Calculated properties

Crystal, Symmetry, System, Theory, Remark, Result
CoVB2, I-4m2, keeping the MnCoB2 lattice, LDA, -, density of states within about 0.2 eV of the Fermi level 0.458 states/eV per atom
Al3InSbAs3, R3m, -, PBE, -, theoretical band gap 0.00 eV
Mn, Im-3m, -, PBE, not the ground state, density of states within about 0.2 eV of the Fermi level 2.055 states/eV per atom; mean Fermi velocity 2.605 10⁵ m/s; spin polarisation near the Fermi level 53.41 %; elastic constant C11 262.3 GPa; elastic constant C12 239.4 GPa; elastic constant C44 141.7 GPa
GaAs, -, "under biaxial strain of +2% in the (110) plane, other dimensions fixed", PBEsol, -, "energy relative to the unstrained cell 8.763 meV/atom; mean in-plane stress, positive in tension 3.119 GPa"